[r2SCAN+rVV10 shifted to the HSE06 gap] C5H7N3O2 (P-1): refractive index at 589 nm nearly normal to the ac plane = 1.50, refractive index n at 19° from [100] (λ = 589 nm) = 1.79, n (λ = 589 nm, E at 15° to c) = 1.86
[r2SCAN+rVV10 shifted to the HSE06 gap] AgAsSe3F6 (C2/m): refractive index approximately perpendicular to (001) at a wavelength of 589 nm = 2.02, index of refraction along b at a wavelength of 589 nm = 2.10, refractive index n at 7° from [100] (λ = 589 nm) = 2.23
[r2SCAN+rVV10 shifted to the HSE06 gap] CuMnInTe3 (Cm): index of refraction along b at a wavelength of 589 nm = 3.26, n (λ = 589 nm, E at 9° to c) = 3.69, n (λ = 589 nm, E nearly ⊥ bc) = 3.74
[r2SCAN+U shifted to the HSE06 gap] CdMn2(P2O7)2 (P-1): n (λ = 589 nm, E at 44° to c) = 1.70, refractive index for 589 nm light polarised at an angle of 56° to the b-axis = 1.77, refractive index n at 46° from [100] (λ = 589 nm) = 1.87
[r2SCAN+rVV10 shifted to the HSE06 gap] Rb2YbMgSb2 (P-4m2): ordinary refractive index at 589 nm = 2.87, refractive index for 589 nm light polarised parallel to the c-axis = 2.72
[r2SCAN+rVV10 shifted to the HSE06 gap] Rb3PrNd2Te6 (C2/m): RI (λ = 589 nm, ⊥ ab plane) = 2.60, index of refraction along b at a wavelength of 589 nm = 2.92, refractive index for 589 nm light polarised parallel to the a-axis = 2.92
[r2SCAN+rVV10 shifted to the HSE06 gap] Rb2NaVS4 (Fddd): refractive index for 589 nm light polarised parallel to the a-axis = 2.22, index of refraction along b at a wavelength of 589 nm = 2.23, refractive index for 589 nm light polarised parallel to the c-axis = 2.20
[r2SCAN+rVV10 shifted to the HSE06 gap] C16H10BrNO4 (P-1): refractive index n at 24° from [100] (λ = 589 nm) = 1.60, refractive index for 589 nm light polarised at an angle of 22° to the b-axis = 1.97, n (λ = 589 nm, E at 45° to c) = 2.73
[r2SCAN+rVV10 shifted to the HSE06 gap] Ag3TcBr7 (Cm): n (λ = 589 nm, E at 33° to c) = 2.78, refractive index n at 46° from [100] (λ = 589 nm) = 3.05, index of refraction along b at a wavelength of 589 nm = 3.28
[r2SCAN+rVV10 shifted to the HSE06 gap] PbInAlCl6 (P312): ordinary refractive index at 589 nm = 2.01, refractive index for 589 nm light polarised parallel to the c-axis = 1.93
[r2SCAN shifted to the HSE06 gap + spin-orbit coupling] monoclinic K2TeBr6 (P21/c): index of refraction along b at a wavelength of 589 nm = 2.42, n (λ = 589 nm, E nearly ⊥ bc) = 2.42, n (λ = 589 nm, E at 5° to c) = 2.43
[r2SCAN+rVV10 shifted to the HSE06 gap] MnSnS4 (P2/m): RI (λ = 589 nm, ⊥ ab plane) = 3.31, index of refraction along b at a wavelength of 589 nm = 4.08, refractive index for 589 nm light polarised parallel to the a-axis = 3.95
[r2SCAN+rVV10 shifted to the HSE06 gap] NiPS3 (R-3): ordinary refractive index at 589 nm = 3.05, refractive index for 589 nm light polarised parallel to the c-axis = 2.42
[r2SCAN+rVV10 shifted to the HSE06 gap] C2H7BF4N4O (P2_1/c): index of refraction along b at a wavelength of 589 nm = 1.45, refractive index n at 43° from [100] (λ = 589 nm) = 1.58, n (λ = 589 nm, E at 27° to c) = 1.62
[r2SCAN+rVV10 shifted to the HSE06 gap] Rb2La2CeS6 (C2/m): RI (λ = 589 nm, ⊥ ab plane) = 2.09, refractive index for 589 nm light polarised parallel to the a-axis = 2.36, index of refraction along b at a wavelength of 589 nm = 2.37
[r2SCAN+rVV10 shifted to the HSE06 gap] Cs6NiSi2S8 (P-1): refractive index n at 28° from [100] (λ = 589 nm) = 1.87, n (λ = 589 nm, E at 45° to c) = 1.89, refractive index n for 589 nm light polarised in a different direction, also at 45° to [001] = 1.99